Calculated properties

C₃₀H₂₀ in P1̄, No. 2, at p = 1 GPa | LDA (remark: doubtful: the cell isn't fully relaxed) | cell volume per atom: 8.5 Å³ per atom
In₂GeCl₆ in P3̄m1, No. 164 | SCAN+rVV10 | cell volume per atom: 25.2 Å³ per atom
Al₅Mn₂Mo in I4/mmm, No. 139 | GGA-PBEsol | electronic density of states near the Fermi level (within about 0.2 eV): 0.599 states/eV per atom | electron spin polarization in an energy window around E_F: -8.47 % | highest spin magnetic moment among all atomic sites: 2.078 μ_B
MgVO2 in C2/m | WC+U | highest spin magnetic moment among all atomic sites: 2.360 μ_B
Ag₂SrGeS₄ in Pmn2₁, No. 31, biaxially strained by +3% in the (100) plane | WC | hole effective mass (harmonic mean over directions): 1.368 mₑ
Mo₂NbS₃Se₃ in Cm, No. 8 | rVV10 | cell volume per atom: 20.3 Å³ per atom
TaSn2PtTe8 in P3m1 | rev-vdW-DF2 | formation enthalpy: -0.18 eV atom⁻¹
ScCd₂LiTe₄ in I4̄2m, No. 121 | GGA-PBEsol | K_0: 32 GPa